MgScZr, (100) thin film, thickness of about 8 Å, with substitution of the outermost Mg by Al
functional: DFT (r2SCAN)
density of states within about 0.2 eV of the Fermi level: 0.989 states/eV per atom

Sc6In2N (Fm-3m), (111) surface, 20.6 Å film
functional: r2SCAN+SOC
density of states within about 0.2 eV of the Fermi level: 1.010 states/eV per atom

CrIr<sub>5</sub>(010) surface (Cmmm), slab thickness = 11.4 Å
functional: DFT (PBEsol)
density of states within about 0.2 eV of the Fermi level: 1.038 states/eV per atom
spin polarisation near the Fermi level: 15.72 %
largest spin moment on one atom: 0.966 μB

Ti<sub>3</sub>W(001) surface (Cmcm), slab thickness = 4.4 Å
functional: HSE12s
density of states within about 0.2 eV of the Fermi level: 1.264 states/eV per atom

RuCuAl<sub>2</sub>(110) surface (Fm-3m), slab thickness = 10.5 Å
functional: rev-vdW-DF2
density of states within about 0.2 eV of the Fermi level: 0.420 states/eV per atom

Ir<sub>2</sub>PdGa<sub>3</sub>(101) surface (P4/mmm), slab thickness = 14.0 Å
functional: DFT (PBEsol)
density of states within about 0.2 eV of the Fermi level: 0.370 states/eV per atom

Co<sub>2</sub>Ag<sub>2</sub>Cu(001) surface (C2/m), slab thickness = 11.0 Å
functional: HSE12s
density of states within about 0.2 eV of the Fermi level: 0.254 states/eV per atom
spin polarisation near the Fermi level: -7.88 %
largest spin moment on one atom: 2.407 μB

PdAu (Pmma), (100) surface, 9.3 Å film
functional: hybrid DFT (HSE06)
density of states within about 0.2 eV of the Fermi level: 0.431 states/eV per atom

V<sub>2</sub>MoSi(110) surface (Ama2), slab thickness = 5.8 Å
functional: hybrid DFT (HSE06)
density of states within about 0.2 eV of the Fermi level: 0.672 states/eV per atom

YScRuAg(110) surface (P4mm), slab thickness = 4.7 Å
functional: DFT (r2SCAN)
density of states within about 0.2 eV of the Fermi level: 0.671 states/eV per atom

FeAl<sub>5</sub>(001) surface (Pmma), slab thickness = 13.9 Å
functional: hybrid DFT (HSE06)
density of states within about 0.2 eV of the Fermi level: 0.347 states/eV per atom

Au<sub>3</sub>Ag<sub>2</sub>(110) surface (I4/mmm), slab thickness = 4.0 Å
functional: DFT (PBEsol)
density of states within about 0.2 eV of the Fermi level: 0.252 states/eV per atom

RuNi<sub>2</sub>Cu<sub>2</sub>(11-20) surface (R-3m), slab thickness = 6.4 Å
functional: PBEsol+SOC
density of states within about 0.2 eV of the Fermi level: 1.139 states/eV per atom
largest spin moment on one atom: 0.381 μB
largest orbital moment on one atom, in size: 0.025 μB

Zr<sub>6</sub>CO<sub>2</sub>, (10-10) thin film, thickness: approx. 15 Å, indexing: ordered cell, substitution: S for outermost O
functional: DFT (PBEsol)
density of states within about 0.2 eV of the Fermi level: 0.879 states/eV per atom

GdOs<sub>2</sub>Si<sub>2</sub>(100) surface (I4/mmm), slab thickness = 6.2 Å
functional: hybrid DFT (HSE06)
density of states within about 0.2 eV of the Fermi level: 0.511 states/eV per atom
spin polarisation near the Fermi level: 17.54 %
largest spin moment on one atom: 7.143 μB

Nb<sub>6</sub>Mo<sub>5</sub>Mn(001) surface (Immm), slab thickness = 20.2 Å
functional: DFT (PBEsol)
density of states within about 0.2 eV of the Fermi level: 0.733 states/eV per atom